formula & symmetry & case & functional & remark & ionization energy [eV] \\
\hline
Sr3BeN2O & P4/mmm & (110) surface, 7.9 Å thick film & r²SCAN & - & 2.88 \\
ScTlGeCl6 & - & (11-20) thin film, ca. 10 Å thick, in the ordered crystal's own setting, outermost Cl sites occupied by Br & GGA-PBEsol & - & 6.59 \\
RbAg3Te2 & C2/m & (110) surface, 4.3 Å thick film & GGA-PBEsol & - & 4.41 \\
NaO2Br & P21/c & (010) surface, 17.0 Å film & r²SCAN+SOC & - & 4.71 \\
α-ZrI2 & P21/m & nanosheet, 1-layer & HSE06+D3 & - & 4.45 \\
Mg2SnSiAs4 & I-4 & (100) surface, 9.0 Å thick film & r²SCAN & - & 4.99 \\
BaGeP2 & I-42d & (110) surface, 5.1 Å film & GGA-PBEsol & - & 4.19 \\
Mo2RuTe4 & P-1 & (010) surface, 13.9 Å thick film & GGA-PBEsol & - & 4.65 \\
Rb2NaRhF6 & Fm-3m & (110) surface, 12.0 Å thick film & GGA-PBEsol & - & 4.89 \\
ScSbO4 & P21/c & (001) surface, 7.9 Å thick film & SCAN+rVV10 & - & 7.07 \\
BaVF6 & R-3 & (11-20) surface, 7.4 Å thick film & GGA-PBEsol & - & 5.60 \\
Ga2S3 & Cmc21 & sheet, 2 layers & DFT-LDA & - & 6.77 \\
CsRbCaCl4 & I4mm & (100) surface, 8.0 Å film & r²SCAN & - & 6.22 \\
Rb2RhF6 & P-3m1 & (11-20) surface, 8.8 Å film & r²SCAN+D3(BJ) & - & 6.31 \\
rock-salt SrPo & - & (110) surface, 11.9 Å thick film & mTASK & - & 3.87 \\
1T-HfS2 & P-3m1 & nanosheet, 1-layer & DFT-LDA & - & 6.53 \\
Sb2S3 & P21/m & nanosheet, 1-layer & HSE06+D3(BJ) & - & 5.43 \\
Ca2LaSbO6 & P21/c & (001) surface, 4.1 Å thick film & HISS+SOC & - & 5.17 \\
BiSbSe3 & Pmn21 & sheet, 1 layer & DFT-LDA & doubtful & 5.48 \\
Li3Ba2NbN4 & C2/c & (001) surface, 9.6 Å film & r²SCAN+SOC & - & 3.09 \\
Rb2LiAlF6 & P-3m1 & (11-20) surface, 5.9 Å thick film & sX-LDA & - & 9.45 \\
GeTe2 & I-42d & (110) surface, 10.3 Å thick film & HSE & - & 5.45 \\
BeCd3Te4 & I-42m & (100) surface, 12.5 Å thick film & HSE & - & 5.93 \\
AgIn2AsSe2 & I-4m2 & (100) surface, 4.3 Å film & r²SCAN+D3(BJ)-ATM & - & 4.75 \\
Ca3InN3 & P63/m & (0001) surface, 5.0 Å thick film & HSE & - & 4.48 \\
Pb4SnS3Se2 & Cm & (010) surface, 6.3 Å thick film & HSE & - & 4.68 \\
Cd4ZnSeTe4 & Cm & (010) surface, 4.5 Å film & r²SCAN+D4 & - & 5.70 \\
CaTiF6 & C2/m & (100) surface, 4.1 Å thick film & GGA-PBEsol & - & 8.98 \\
Rb2NiH4 & I4/mmm & (100) surface, 8.8 Å thick film & r²SCAN & - & 3.25 \\
SrCaMgP2 & - & (110) thin film, ca. 8 Å thick, in the ordered crystal's own setting & HSE & - & 3.36 \\
ScInS3 & - & nanosheet & GGA-PBEsol & - & 6.41 \\
ScSbSe3 & P21/m & nanosheet, 2-layer slab & BEEF-vdW & - & 5.74 \\